Calculated properties

crystal, case, functional, remark, O 1s binding energy relative to the average for oxygen in the defect-free film [eV]
"a-InGaZnO4 (low density, 4.75 g/cc)", "O atom (neighbours Ga at 1.86 Å (which has 4 O), In at 2.13 Å (5 O), In at 2.24 Å (5 O), In at 2.25 Å (5 O); 2.49 Å from the defect) at an O vacancy holding two H (charge 0; as two H on metals; the missing O was bonded to 2 In and 1 Ga; nearest metals Ga at 1.7 Å, In at 2.0 Å, In at 2.4 Å, Ga at 3.3 Å and Zn at 3.8 Å)", r2SCAN ΔSCF, not checked against measurements; a learned potential made the glass, 0.00